We ran DFT (r2SCAN) on the ordered Sr0.5Ca0.5O2H(001) surface (space group P2/m) and found that its surface energy is 0.10 J/m².
We ran DFT (r2SCAN) on Cr2(TeO3)3 (space group P6_3/m) and found that its bulk modulus is 48 GPa.
We ran r²SCAN+U on RaCuO2 (space group P4/mmm) and found that its formation energy is -1.70 eV per atom.
When CdAlSbSe (space group R3m) is calculated with r²SCAN+rVV10, the computed least direct gap is 0.89 eV.